Computed values

1. BiO6OsSr2 (No. 148), in the Ba2OsBiO6 lattice: DFT-PBEsol B_0 102 GPa
2. Ca2CeAgS4 (P2/m): MACE-MPA-0 (machine-learned potential) B_0 52 GPa
3. CdHgMgTe3 (No. 156): PET-OMAD-S (machine-learned potential) B_0 38 GPa
4. Cu7Rh2 (No. 69): SevenNet-l3i5 (machine-learned potential) B_0 158 GPa
5. MoSi2V2 (No. 127): DFT-r2SCAN B_0 213 GPa
6. Ir3MnPd (No. 44): MACE-MPA-0 (machine-learned potential) (remark: not the ground state) B_0 254 GPa
7. AgMgZr (No. 129): PET-OMat-S (machine-learned potential) B_0 65 GPa
8. AlNiPb (No. 216): DFT-r2SCAN B_0 92 GPa
9. Ag3Zn (No. 221): vdW-DF-cx B_0 115 GPa
10. CsGdSSe (No. 10): DFT-HSE06 B_0 38 GPa
11. Zn8SeTe7 (Pmm2): Stillinger-Weber (force field) B_0 57 GPa
12. Cd3LaZr2 (No. 123): SevenNet-l3i5 (machine-learned potential) (remark: doubtful: it relaxed to a cell whose proportions differ from the given one's by over 8%) B_0 69 GPa